GaRhRuTa(100) slab (space group #119), 10.3 Å thick film by r2SCAN+SOC → work function 4.7 eV
Co$_2$Sc$_3$Zr$_2$ (space group #12) by r2SCAN → lattice constant a 11.04 Å, lattice constant b 3.260 Å, lattice constant c 8.307 Å, density 5.294 g/cm³, mean distance to the nearest neighbour 2.544 Å, β of the conventional cell 114.0 °
Co$_3$Ni$_2$Pd (space group #187), point defect v$_{Co}^{0}$ (next to 6 Co, 3 Ni and 3 Pd), 54-atom supercell by r2SCAN (remark: doubtful) → net spin moment of the cell 66.58 μB
CaF$_6$Mn (space group #149), point defect Sr$_{Ca}$, 1/6 substitution by HSEsol → theoretical widest gap near the Fermi level 5.559 eV, theoretical gap between filled and empty levels 5.559 eV, net spin moment of the cell 18 μB, largest spin moment on one atom 2.621 μB
ZrCuSn (space group P63mc), (11-20) surface, 4.4 Å film by r2SCAN+D3(BJ)-ATM → density of states within about 0.2 eV of the Fermi level 0.750 states/eV per atom
Al$_5$Co$_2$NiRu$_2$ (space group #38) by PBEsol → lowest optical phonon at the zone centre (negative if imaginary) 111.4 cm⁻¹
AlB2-type titanium diboride (space group #191), point defect Rh$_{Ti}$, 1/8 substitution by LDA → density of states within about 0.4 eV of the Fermi level 0.241 states/eV per atom
La4As2TeS (space group Imma), (110) surface, 9.2 Å film by r2SCAN → mean distance to the nearest neighbour 2.988 Å, distance between the film's outermost nuclei 6.924 Å, shortest distance between two atoms 2.853 Å
Al$_2$Ge$_4$LaSr$_2$ (space group #12) by vdW-DF-cx (remark: doubtful: it includes the strain energy of another functional's geometry) → energy of mixing from Sr3Al2Ge4 and La3Al2Ge4 in the C2/m structure 33.47 meV/atom
Fe$_6$GaIr (space group #166) by PBEsol → lattice constant a 4.067 Å, lattice constant c 19.85 Å
RbKBi2O4 (space group C2), (100) surface, 13.1 Å film by HISS+SOC → ionization energy 6.0 eV
AgAuSc (space group #107) by PET-OMat-S (machine-learned potential) → bulk modulus 101 GPa
MgSeTe$_7$Zn$_7$ (space group #8), point defect v$_{Zn}^{0}$ (site 1 of 7), 32-atom supercell by PBEsol (remark: doubtful: it relaxed to a cell whose proportions differ from the given one's by over 8%) → theoretical widest gap near the Fermi level 1.280 eV, theoretical gap between filled and empty levels 0.000 eV
AgAl$_2$Au$_2$Ca (space group #164) by HSE06 (remark: doubtful: it includes the strain energy of another functional's geometry) → energy of formation -0.5 eV/atom
Co$_2$NiRu$_3$(11$\bar{2}$0) slab (space group #156), 3.9 Å thick film by r2SCAN → net moment 0.9 μB/atom
BaLa$_2$Pt(11$\bar{2}$0) slab (space group #166), 4.2 Å thick film by r2SCAN → work function 2.6 eV
Fe$_2$Ir(001) slab (space group #12), 5.8 Å thick film by r2SCAN → density of states within about 0.2 eV of the Fermi level 0.772 states/eV per atom, spin polarisation near the Fermi level -47.22 %, largest spin moment on one atom 3.214 μB
CsHg2GaTe4 (space group I222), (001) surface, 4.7 Å film by PBEsol → ionization energy 5.2 eV
HfN$_4$TiZr$_2$ (space group #119), point defect Hf$_{Ti}^{0}$, 32-atom cell, μ$_i$ = μ$_i$(pure element) by MACE-MPA-0 (machine-learned potential) → defect formation energy -0.4 eV
β-strontium hafnium sulfide, point defect K$_{Sr}$, 1/8 substitution by MACE-MPA-0 (machine-learned potential) → substitution energy 2.6 eV
CsCu3O2 (space group P-3m1), Ni substituting for Cu, 1 in 18 by r2SCAN+rVV10 → net spin moment of the cell 1 μB, largest spin moment on one atom 0.832 μB
Al$_2$Ni$_6$Y$_3$ (space group #229), point defect Hf$_{Y}$, 1/12 substitution by HSE06 → density of states within about 0.4 eV of the Fermi level 0.426 states/eV per atom
RbAgHgSe2 (space group C2/m) by r2SCAN → volume 31 Å³/atom
TaNbMo2 (space group Cmm2), (010) surface, 11.4 Å film by PBEsol → density of states within about 0.2 eV of the Fermi level 0.800 states/eV per atom
In$_2$PdZr (space group #123), point defect Zr$_{Pd}^{0}$, 32-atom supercell by HSE06 → density of states within about 0.4 eV of the Fermi level 0.383 states/eV per atom
alpha-quartz germania, point defect Na$_{Ge}$, 1/9 substitution by PBEsol → substitution energy 5.4 eV
Ta2NbAg6 (space group R-3m) by HSE06 → volume 17 Å³/atom
L12 GeNi$_3$, point defect Si$_{Ge}$, 1/8 substitution by HSE06 (remark: doubtful: it includes the strain energy of another functional's geometry) → substitution energy -0.6 eV
Al$_4$CoCu$_2$Pt (space group #139) by HSE12s → density of states within about 0.4 eV of the Fermi level 0.235 states/eV per atom
ordered ZnSe$_{0.5}$Te$_{0.5}$(010) slab (space group #8), 10.4 Å thick film by HSE06 → theoretical smallest direct gap 2.619 eV; vs observed: bulk ZnSe0.5Te0.5 (alloy, F-43m): band gap 2.12 eV
CdCl$_6$CsTl(11$\bar{2}$0) slab (space group #149), 10.2 Å thick film by r2SCAN → surface energy 0.2 J/m2
Au$_4$HfSc(010) slab (space group #12), 7.0 Å thick film by HSE12s → work function 4.0 eV